Simulation summary

formula & system & theory & hydrogen Bader net charge at a total defect charge of +1 [e] & hydrogen Bader net charge at a total defect charge of -1 [e] \\
\hline
zinc-blende ZnS & H atom occupying a S lattice site (H_S) & r2SCAN meta-GGA & -0.45 & -0.46 \\